baddeleyite-type hafnium(IV) oxide, Sn–Sn defect pair (Sn_Hf–Sn_Hf), charge -1, spin 1/2, about C1 symmetry, nucleus: Sn with 6 O at 2.06 to 2.43 Å, part of the defect and with the most spin by DD-PBE0 on HSE06 geometries (remark: this charge is never the stable one; the isotropic part lacks core polarization) → isotropic component of the tin-119 hyperfine tensor -24697 MHz, A_dip(¹¹⁹Sn) (A∥ = A_iso + 2A_dip) -76.6 MHz
indium gallium zinc oxide (#10), Sn–Zn defect pair (Sn_Ga–Zn_Ga), Ga and Zn ordered in rows, charge +1, spin 1/2, about C1 symmetry, nucleus: Sn with 5 O at 1.97 to 2.06 Å, part of the defect, 4.03 Å from the atom with the most spin by r²SCAN on HSE06 geometries (remark: the isotropic part lacks core polarization) → isotropic component of the tin-119 hyperfine tensor 24.5 MHz, A_dip(¹¹⁹Sn) (A∥ = A_iso + 2A_dip) -0.29 MHz
rutile tin(IV) oxide, Zn–vacancy defect pair (Zn_Sn–V_O), charge +1, spin 1/2, about Cs symmetry, nucleus: Sn with 6 O at 1.99 to 2.17 Å, 2.17 Å from the atom with the most spin by r²SCAN on HSE06 geometries (remark: the isotropic part lacks core polarization) → isotropic component of the tin-119 hyperfine tensor 135 MHz, A_dip(¹¹⁹Sn) (A∥ = A_iso + 2A_dip) 6.29 MHz
β-gallium sesquioxide, Sn–vacancy defect pair (Sn_Ga–V_Ga), charge -1, spin 1/2, on the Ga site with 4 O at a mean 1.84 Å and the Ga site with 4 O at a mean 1.84 Å, about Cs symmetry, nucleus: Sn with 6 O at 2.02 to 2.06 Å, part of the defect, 3.71 Å from the atom with the most spin by r²SCAN on HSE06 geometries (remark: this charge is never the stable one; the isotropic part lacks core polarization) → isotropic component of the tin-119 hyperfine tensor 6.70 MHz, A_dip(¹¹⁹Sn) (A∥ = A_iso + 2A_dip) -0.64 MHz
gallium monoarsenide, Sn–H defect pair (Sn_Ga–Hᵢ), charge +1, spin 1/2, about C3v symmetry, nucleus: Sn with 4 As at 2.60 to 2.95 Å, part of the defect and with the most spin by HSE06 (remark: this charge is never the stable one; the isotropic part lacks core polarization) → isotropic component of the tin-119 hyperfine tensor -4068 MHz, A_dip(¹¹⁹Sn) (A∥ = A_iso + 2A_dip) -290 MHz